First-principles data

Compound & Symmetry & System & Method & Remark & Result \\
\hline
Sc$_{2}$Ge$_{2}$Se$_{3}$S$_{2}$ & P-3m1, #164 & - & HSE06 hybrid DFT & - & theoretical VBM–CBM gap 1.3 eV \\
3R-CaSi$_{2}$ & R-3m, #166 & arsenic replacing silicon, site fraction 1/32 & LAK & doubtful: it includes the strain energy of another functional's geometry & substitution energy 0.0 eV \\